Stillinger-Weber (force field) run on HgZn2Te3 (space group C2) (remark: doubtful) finished: shear modulus (Hill average) = 14.74 GPa, Young's modulus (Hill average) = 41.28 GPa, Poisson's ratio (Hill average) = 0.401, longitudinal speed of sound in a polycrystal = 3.563 km/s, transverse speed of sound in a polycrystal = 1.452 km/s, elastic Debye temperature = 160.6 K
MACE-MPA-0+D3(BJ) (machine-learned potential) run on SrGa4Se7 (space group No. 15) finished: shear modulus (Hill average) = 12.73 GPa, Young's modulus (Hill average) = 33.41 GPa, Poisson's ratio (Hill average) = 0.312, longitudinal speed of sound in a polycrystal = 3.182 km/s, transverse speed of sound in a polycrystal = 1.662 km/s, elastic Debye temperature = 183.2 K
PET-OMat-S (machine-learned potential) run on RuPdNi2 (space group No. 123) finished: shear modulus (Hill average) = 77.59 GPa, Young's modulus (Hill average) = 205.7 GPa, elastic constant C11 = 272.3 GPa, elastic constant C12 = 146.4 GPa, elastic constant C13 = 173.6 GPa, elastic constant C33 = 236.5 GPa
PET-OMat-S (machine-learned potential) run on Sc6SiGe2Se3 (space group No. 12) finished: shear modulus (Hill average) = 41.86 GPa, Young's modulus (Hill average) = 105.5 GPa, highest zone-centre vibration of the computed cell = 318.9 cm⁻¹, energy of mixing from Sc2GeSe and Sc2SiSe in the R-3m structure = 0.061 meV/atom, Poisson's ratio (Hill average) = 0.260, longitudinal speed of sound in a polycrystal = 5.357 km/s
PET-OMat-S (machine-learned potential) run on La4Ga3Si5 (space group No. 8) finished: shear modulus (Hill average) = 44.04 GPa, Young's modulus (Hill average) = 109.0 GPa, Poisson's ratio (Hill average) = 0.237, longitudinal speed of sound in a polycrystal = 4.776 km/s, transverse speed of sound in a polycrystal = 2.803 km/s, elastic Debye temperature = 328.4 K
PET-OMat-S+D3(BJ) (machine-learned potential) run on MgGa2Se4 (space group R-3m) finished: shear modulus (Hill average) = 12.00 GPa, Young's modulus (Hill average) = 31.81 GPa, elastic constant C11 = 83.51 GPa, elastic constant C12 = 34.20 GPa, elastic constant C13 = 9.12 GPa, elastic constant C33 = 35.94 GPa
rVV10 run on Ti2Sn2PtS10 (space group No. 164) finished: shear modulus (Hill average) = 24.24 GPa, Young's modulus (Hill average) = 60.90 GPa, elastic constant C11 = 135.6 GPa, elastic constant C12 = 37.46 GPa, elastic constant C13 = 16.68 GPa
PET-OMAD-S (machine-learned potential) run on Cu2PdZn4 (space group No. 139) finished: shear modulus (Hill average) = 40.48 GPa, Young's modulus (Hill average) = 108.8 GPa, elastic constant C11 = 165.9 GPa, elastic constant C12 = 71.28 GPa, elastic constant C13 = 109.7 GPa, elastic constant C33 = 133.4 GPa
PET-OMAD-S (machine-learned potential) run on Al2SiS (space group No. 122) finished: shear modulus (Hill average) = 32.16 GPa, Young's modulus (Hill average) = 82.97 GPa, elastic constant C11 = 92.54 GPa, elastic constant C12 = 54.90 GPa, elastic constant C13 = 49.43 GPa, elastic constant C33 = 100.2 GPa
PET-MAD-S 1.6 (machine-learned potential) run on TiSnGe2O8 (space group No. 44) finished: shear modulus (Hill average) = 119.5 GPa, Young's modulus (Hill average) = 304.4 GPa, Poisson's ratio (Hill average) = 0.273, longitudinal speed of sound in a polycrystal = 8.050 km/s, transverse speed of sound in a polycrystal = 4.495 km/s, elastic Debye temperature = 685.0 K
MACE-MPA-0 (machine-learned potential) run on AuCu3O2 (space group No. 3) finished: shear modulus (Hill average) = 5.15 GPa, Young's modulus (Hill average) = 15.17 GPa, Poisson's ratio (Hill average) = 0.473, longitudinal speed of sound in a polycrystal = 3.508 km/s, transverse speed of sound in a polycrystal = 0.795 km/s, elastic Debye temperature = 111.5 K
GGA-PBEsol run on ordered Cs2Mo0.5W0.5O2S2 (space group No. 5) finished: shear modulus (Hill average) = 5.63 GPa, Young's modulus (Hill average) = 14.82 GPa, highest zone-centre vibration of the computed cell = 884.8 cm⁻¹, energy of mixing from Cs2MoO2S2 and Cs2WO2S2 in the C2/c structure = 0.034 meV/atom, Poisson's ratio (Hill average) = 0.316, longitudinal speed of sound in a polycrystal = 2.230 km/s
PET-MAD-S 1.6 (machine-learned potential) run on MgRhGa (space group No. 189) finished: shear modulus (Hill average) = 30.15 GPa, Young's modulus (Hill average) = 82.81 GPa, elastic constant C11 = 144.4 GPa, elastic constant C12 = 87.87 GPa, elastic constant C13 = 99.71 GPa, elastic constant C33 = 118.5 GPa
SevenNet-l3i5 (machine-learned potential) run on Al2PNbO8 (space group No. 65) finished: shear modulus (Hill average) = 130.0 GPa, Young's modulus (Hill average) = 322.0 GPa, Poisson's ratio (Hill average) = 0.239, longitudinal speed of sound in a polycrystal = 9.184 km/s, transverse speed of sound in a polycrystal = 5.380 km/s, elastic Debye temperature = 840.8 K
SevenNet-0 (machine-learned potential) run on RuRh4Ti5 (space group No. 123) (remark: doubtful: it relaxed to a cell whose proportions differ from the given one's by over 8%) finished: shear modulus (Hill average) = 19.82 GPa, Young's modulus (Hill average) = 57.39 GPa, elastic constant C11 = 200.6 GPa, elastic constant C12 = 173.8 GPa, elastic constant C13 = 178.5 GPa, elastic constant C33 = 183.2 GPa
SevenNet-0 (machine-learned potential) run on SrAl2O4 (strontium aluminate) (space group No. 11) finished: shear modulus (Hill average) = 74.90 GPa, Young's modulus (Hill average) = 190.0 GPa, highest zone-centre vibration of the computed cell = 654.5 cm⁻¹, Poisson's ratio (Hill average) = 0.268, longitudinal speed of sound in a polycrystal = 7.453 km/s, transverse speed of sound in a polycrystal = 4.193 km/s